Calculated properties

compound  system  functional  remark  result
adsorbate-free cubic-phase TaN(100) with structural distortion  surface Ta atom (bonded to 5 N, and to O and C of the adsorbate; 0.6 Å below the adsorbate-free surface's top heavy atom; one of 2 alike) beside intact adsorbed W(CO)6, surface coverage 0.65 nm⁻²  RPBE ΔSCF on r²SCAN+rVV10 geometries  its lab check passed, but had no case like this; the thin slab distorts; the surface is metastable, as it has a lower form; a lower magnetic state wasn't used; the slab is probably too thin, so it may be 0.4 eV off  Ta 4f7/2 CLS relative to the substrate component 0.05 eV
amorphous InGaZnO$_{4}$ surface at a coverage of 6.9 OH per nm²  Ta atom (in C6H18N3Ta; bonded to 3 N, and to 2 O of the surface) of the adsorbed product of the step O-H* + O-Ta(NMe2)4* → (O)2Ta(NMe2)3* + HNMe2 (earlier: Ta(NMe2)5 binds at O-H and loses NMe2 as HNMe2), surface coverage 0.86 nm⁻²  HSE06 ΔSCF on r²SCAN+rVV10 geometries  not checked against measurements; one small patch, and a learned potential made the glass; the surface is metastable, as it has a lower form; the product may have lower forms; less sure for a transition metal in a compound  Ta 4f7/2 binding-energy shift from the gas-phase Ta(NMe2)5 reference (Ta bonded to 5 N) 1.03 eV
bare Ir(111)  Ta atom (bonded to 4 N, and to Ir of the surface) of intact adsorbed Ta(NtBu)(NEt2)3, coverage 0.63 per nm²  RPBE ΔSCF on r²SCAN+rVV10 geometries  not checked against measurements; less sure for a transition metal in a compound  core-level Ta 4f7/2 binding-energy shift (relative to Ta bonded to 4 N in gaseous Ta(NtBu)(NEt2)3, after adding the adsorbate-free surface's work function) 0.56 eV
β-Si$_{3}$N$_{4}$ (0001) surface without adsorbates  Ta atom (bonded to 5 Cl, and to N of the surface) of intact adsorbed TaCl5, surface coverage 0.67 nm⁻²  PBEsol ΔSCF on r²SCAN+rVV10 geometries  not checked against measurements; the surface is metastable, as it has a lower form; partly dissociated, with a bond stretched by over 18%; less sure, as electrons probably drifted into a level that the hole pulls down; less sure for a transition metal in a compound  Ta 4f7/2 CLS relative to Ta coordinated to 5 Cl in an isolated TaCl$_{5}$ molecule -1.65 eV
amorphous Ta$_{2}$O$_{5}$ surface at a coverage of 4.7 OH per nm²  surface Ta atom (bonded to 5 O, and to Cl of the adsorbate; 1.9 Å below the adsorbate-free surface's top heavy atom) beside reacted SiH2Cl2 (split into ClH2Si (on O) and Cl (on Ta)), surface coverage 0.79 nm⁻²  HSE06 ΔSCF on r²SCAN+rVV10 geometries  its lab check passed, but had no case like this; one small patch, and a learned potential made the glass; the surface is metastable, as it has a lower form; other products may be lower; less sure for a transition metal in a compound  Ta 4f7/2 CLS relative to the substrate component -0.16 eV
OH-terminated m-HfO$_{2}$(001) (7.6 bridging OH nm⁻²)  Ta atom (in C8H24N4Ta; bonded to 4 N, and to 3 O of the surface) of the adsorbed product of the step O-H* + Ta(NMe2)5 → O-Ta(NMe2)4* + HNMe2, surface coverage 0.95 nm⁻²  HSE06 ΔSCF on r²SCAN+rVV10 geometries  not checked against measurements; the product may have lower forms; less sure for a transition metal in a compound  Ta 4f7/2 binding-energy shift from the gas-phase Ta(NMe2)5 reference (Ta bonded to 5 N) 1.14 eV
bare Cu(111)  Ta atom (in Cl4Ta; bonded to 4 Cl, and to 4 Cu of the surface) of the adsorbed product of the step TaCl5 → TaCl4* + Cl*, coverage 1.14 per nm²  PBEsol ΔSCF on r²SCAN+rVV10 geometries  not checked against measurements; the product may have lower forms; less sure for a transition metal in a compound  shift in Ta 4f7/2 core ionisation energy (binding energy plus adsorbate-free surface work function) relative to tantalum attached to 5 Cl in TaCl$_{5}$ gas -4.21 eV